crystal, symmetry, theory, AFQMC correction to the cohesive energy [eV/atom]
Ag3(HSeO4)(SeO4), "P1, #1", AFQMC on cohesion (against r2SCAN), 0.00